First-principles data

Ca2Zn2CuAl (Cmcm, no. 63)
functional: DFT-r2SCAN
density of states within about 0.4 eV of the Fermi energy: 0.432 states/eV per atom
VRH shear modulus G: 37.18 GPa
Young's modulus (Voigt–Reuss–Hill average): 92.43 GPa
Poisson's ratio (Voigt–Reuss–Hill average): 0.243
aggregate compressional wave velocity VP: 5.024 km/s
transverse elastic wave velocity in the polycrystal: 2.927 km/s

Pt9CuZn2 (P4/mmm, no. 123), lithium-on-zinc substitution, 1 in 8
functional: DFT-r2SCAN
density of states within about 0.4 eV of the Fermi energy: 0.722 states/eV per atom

Ca3ZrPd4 (P4/mmm, no. 123)
functional: HISS
density of states within about 0.4 eV of the Fermi energy: 0.374 states/eV per atom

Ca6Pd2Ge (P31m, no. 157), neutral missing palladium atom, 27-atom cell
functional: DFT-r2SCAN
density of states within about 0.4 eV of the Fermi energy: 0.570 states/eV per atom

Ca2PdZn7 (C222, no. 21)
functional: optB88-vdW
remark: doubtful
density of states within about 0.4 eV of the Fermi energy: 0.403 states/eV per atom

Sc3S4 (Cmmm), P substituting for S (4-fold site), 25% P
functional: HSE12s
density of states within about 0.4 eV of the Fermi energy: 0.109 states/eV per atom

Zr4CoNiPt2 (Pm, no. 6)
functional: AM05
density of states within about 0.4 eV of the Fermi energy: 0.806 states/eV per atom

ordered ZrPdCuGa0.5Al0.5 (P-4m2, no. 115), neutral palladium-on-copper antisite defect, 32-atom cell
functional: r2SCAN+D3(BJ)
density of states within about 0.4 eV of the Fermi energy: 0.410 states/eV per atom

Ni10Sn3 (P63/m), In substituting for Sn, 1 in 6
functional: DFT-HSE06
density of states within about 0.4 eV of the Fermi energy: 0.639 states/eV per atom

Y3ZnAl2 (P4/mmm, no. 123), silicon-on-aluminum substitution, 1 in 8
functional: DFT-PBEsol
density of states within about 0.4 eV of the Fermi energy: 0.558 states/eV per atom

Hf3Zr3NiSb2 (P31m, no. 157), neutral hydrogen at an interstitial site, 27-atom cell
functional: DFT-PBEsol
density of states within about 0.4 eV of the Fermi energy: 0.665 states/eV per atom

NaReF6 (Fm-3m, no. 225)
functional: DFT-PBEsol
density of states within about 0.4 eV of the Fermi energy: 0.517 states/eV per atom
degree of spin polarisation around EF: 99.91 %
maximum local spin moment: 1.078 μ_B

BaPtPd2Ga4 (R-3m, no. 166), neutral nitrogen at an interstitial site, 32-atom cell
functional: DFT-PBEsol
density of states within about 0.4 eV of the Fermi energy: 0.373 states/eV per atom

NiCu2Sn4 (C2/m, no. 12)
functional: DFT-PBEsol
density of states within about 0.4 eV of the Fermi energy: 0.398 states/eV per atom

Ag8Cu (P-31m, no. 162), neutral missing silver atom (next to 9 Ag and 3 Cu), 27-atom cell
functional: HSE12
remark: doubtful
density of states within about 0.4 eV of the Fermi energy: 0.234 states/eV per atom

CaLaPt4In2 (P-6m2), Pd substituting for Pt (next to 3 Ca, 3 In, 1 La and 4 Pt), 1 in 16
functional: DFT-r2SCAN
density of states within about 0.4 eV of the Fermi energy: 0.410 states/eV per atom

TaSn2S3Se3 (P3m1)
functional: rev-vdW-DF2
density of states within about 0.4 eV of the Fermi energy: 0.258 states/eV per atom

Pt4Zn3Ga (Fmmm, no. 69)
functional: optPBE-vdW
density of states within about 0.4 eV of the Fermi energy: 0.215 states/eV per atom

Hf2PdAl3 (P63/mmc), Sn substituting for Al, 1 in 18
functional: DFT-PBEsol
density of states within about 0.4 eV of the Fermi energy: 0.773 states/eV per atom

gamma2-Mn5Al8 (R3m)
functional: DFT-r2SCAN
density of states within about 0.4 eV of the Fermi energy: 0.479 states/eV per atom
degree of spin polarisation around EF: -24.87 %
maximum local spin moment: 3.378 μ_B

BaSr2Ca3 (P4/mmm, no. 123)
functional: PBEsol+D3(BJ)
density of states within about 0.4 eV of the Fermi energy: 1.488 states/eV per atom

Ba2SrPd4Sn3 (P-4m2, no. 115), neutral missing tin atom (5-fold site), 30-atom cell
functional: DFT-r2SCAN
density of states within about 0.4 eV of the Fermi energy: 0.560 states/eV per atom

PdNiIn2Bi (P3m1, no. 156), neutral indium-on-palladium antisite defect, 30-atom cell
functional: DFT-PBEsol
density of states within about 0.4 eV of the Fermi energy: 0.458 states/eV per atom

V4Ni2Pd (Cmmm, no. 65)
functional: DFT (LDA)
density of states within about 0.4 eV of the Fermi energy: 1.139 states/eV per atom

Ta4Ti3C7 (R3m), Hf substituting for Ti (site 2 of 3), 11.1% Hf
functional: SG4
density of states within about 0.4 eV of the Fermi energy: 0.286 states/eV per atom

Mg2In9Ga (P4/mmm), neutral In vacancy (site 3 of 4), 24-atom cell
functional: DFT-r2SCAN
density of states within about 0.4 eV of the Fermi energy: 0.408 states/eV per atom

Nb4Ir3Rh (Pmmm, no. 47), neutral missing iridium atom (next to 4 Ir and 8 Nb), 32-atom cell
functional: DFT-r2SCAN
density of states within about 0.4 eV of the Fermi energy: 0.806 states/eV per atom

ZrNi2Zn3 (P6/mmm, no. 191), neutral missing zirconium atom, 36-atom cell
functional: DFT-r2SCAN
density of states within about 0.4 eV of the Fermi energy: 0.602 states/eV per atom

Sc2NbSi2 (P4/mbm), Zr substituting for Sc, 1 in 12
functional: DFT-HSE06
density of states within about 0.4 eV of the Fermi energy: 0.543 states/eV per atom

ZrNb4VN6 (R3, no. 146)
functional: r2SCAN+SOC
density of states within about 0.4 eV of the Fermi energy: 0.313 states/eV per atom

Hf2TiCN2 (P-3m1, no. 164), neutral nitrogen-on-carbon antisite defect, 24-atom cell
functional: DFT-r2SCAN
density of states within about 0.4 eV of the Fermi energy: 0.326 states/eV per atom

Ti4AuAsN2 (P-6m2), P substituting for As, 1 in 4
functional: optB86b-vdW
density of states within about 0.4 eV of the Fermi energy: 0.521 states/eV per atom